manganese on the Ni sublattice at the Σ3 (112)[1-10] symmetric tilt grain boundary in NiAl with the CsCl structure, 1.24 at/nm² of solute / r2SCAN meta-GGA / closest Mn-Al approach 2.49 Å / closest Mn-Ni approach 2.79 Å / additional expansion perpendicular to the boundary plane vs. the clean boundary 0.03 Å / magnetic moment of the Mn solute 3.19 μ_B